First-principles data

HfWTi2O8 (No. 6), under biaxial strain of -0.5% in the (001) plane / PBEsol (remark: doubtful) / DOS near E_F (about ±0.4 eV): 0.412 states/eV per atom
VCoB2 (I-4m2) / PBEsol / atomic volume: 8 Å3/atom